Calculated properties

Compound & Symmetry & Functional & Result \\
\hline
RuPdZn2 & P4/mmm & r²SCAN & volumetric mass density 10.34 g/cc; average nearest-neighbor distance ⟨d_NN⟩ 2.604 Å; a-axis lattice constant 4.248 Å; c lattice constant 3.012 Å; average distance from the Ru site to its 8 nearest neighbors 2.604 Å \\
Ru-Ni-Al compound Ru2NiAl3 & P4/mmm & PBEsol & volumetric mass density 7.418 g/cc; average nearest-neighbor distance ⟨d_NN⟩ 2.539 Å; a-axis lattice constant 2.969 Å; c lattice constant 8.682 Å; average distance from the Ni site to its 8 nearest neighbors 2.534 Å \\
CsK3BeBi2 & R3m & HSE06 & volumetric mass density 3.545 g/cc; average nearest-neighbor distance ⟨d_NN⟩ 3.082 Å; a-axis lattice constant 6.236 Å; c lattice constant 28.26 Å; average bond length from Cs to its 11 closest atoms 4.030 Å; average bond length from K to its 11 closest atoms 4.088 Å \\
HgCd3SSe3 & Cm & HSE06 & volumetric mass density 5.940 g/cc; average nearest-neighbor distance ⟨d_NN⟩ 2.607 Å; a-axis lattice constant 14.27 Å; lattice constant b 4.306 Å; c lattice constant 7.454 Å; β (conventional cell) 100.0 ° \\